When MgGa2SeS2Te in P1 is calculated with r2SCAN meta-GGA (remark: doubtful), the hole mass (harmonic mean over directions) is 0.474 m_e.